crystal, space group, case, method, remark, "Q_vac (equilibrium, from the most stable site) [eV]"
Al, Fm-3m, dissolved Ti, PBEsol on r²SCAN geometries, the same calculation in r2SCAN missed its lab check on differences between solutes, 2.17
iridium, Fm3̄m, Y impurity, optB86b-vdW on r²SCAN geometries, the same calculation in r2SCAN missed its lab check on differences between solutes, 3.78
gold, Fm3̄m, Ti impurity, PBEsol on r²SCAN geometries, the same calculation in r2SCAN missed its lab check on differences between solutes; a moment differs between the k-meshes; this route is in doubt, 1.93
zirconium, P6₃/mmc, Na impurity, RPBE on r²SCAN geometries, the same calculation in r2SCAN missed its lab check on differences between solutes, 2.58
molybdenum, Im3̄m, Ca impurity, RPBE on r²SCAN geometries, the same calculation in r2SCAN missed its lab check on differences between solutes, 3.70
tantalum, Im3̄m, Hf impurity, optB86b-vdW on r²SCAN geometries, the same calculation in r2SCAN missed its lab check on differences between solutes, 3.60
osmium, P6₃/mmc, Rh impurity, RPBE on r²SCAN geometries, the same calculation in r2SCAN missed its lab check on differences between solutes, 5.88
silver, Fm3̄m, Sb impurity, DFT-r2SCAN, this method missed its lab check on differences between solutes, 1.28
copper, Fm3̄m, K impurity, optB86b-vdW on r²SCAN geometries, the same calculation in r2SCAN missed its lab check on differences between solutes, 1.21